DFT results

Formula & Space group & Functional & Formation energy [eV/atom] \\
\hline
Hf2PbC & P63/mmc & r2SCAN & -0.76 \\